Simulation summary

Crystal; Space group; Case; Method; Remark; Result
HfTaC2; R-3m; F substituting for C, 1 in 14; PBE; -; substitution energy -1.51 eV
(0 1 0)-oriented In3PAsSb surface; Cm; 4.4 Å thick layer; SCAN; -; electron affinity 3.59 eV
(1 0 0)-oriented TiAl3-type VPd3 surface; -; 5.7 Å thick layer; CHGNet 0.3.0 (machine-learned potential); -; surface energy 1.11 J/m²
NiAl2; C2/m; -; PBEsol; -; shortest distance between two atoms 2.465 Å
SrWO4; C2/c; neutral O interstitial, 24-atom cell; r2SCAN; -; largest shift of a host atom 0.618 Å
GeSb2Te4; R-3m; (10-11) surface, 7.3 Å film; PBEsol; -; "mean distance to the nearest neighbour 2.817 Å; distance between the film's outermost nuclei 8.081 Å; shortest distance between two atoms 2.711 Å"
Bi2Sb2SeTe5; Cm; atomically thin sheet, 1 layer thick; optB86b-vdW; doubtful; ionization potential 5.24 eV
CoAl; P6_3/mmc; -; r2SCAN; -; "density of states within about 0.4 eV of the Fermi level 0.644 states/eV per atom; spin polarisation near the Fermi level -51.91 %; largest spin moment on one atom 0.935 μB"
NaLiH2; P4/mmm; -; PBEsol; -; "density 1.198 g/cm³; mean distance to the nearest neighbour 2.224 Å; mean distance from Li to its 6 nearest neighbours 2.229 Å; mean distance from Na to its 6 nearest neighbours 2.229 Å"
CSi3; P3m1; (11-20) surface, 11.8 Å film; LDA; -; density of states within about 0.2 eV of the Fermi level 0.183 states/eV per atom
O3-type NaCrS2; R-3m; Br substituting for S, 1 in 14; PBEsol; -; "net spin moment of the cell 22 μB; largest spin moment on one atom 2.816 μB"
(0 1 0)-oriented CoNiGeSi surface; Pmc2_1; 5.8 Å thick layer; PBEsol; -; surface energy 2.29 J/m²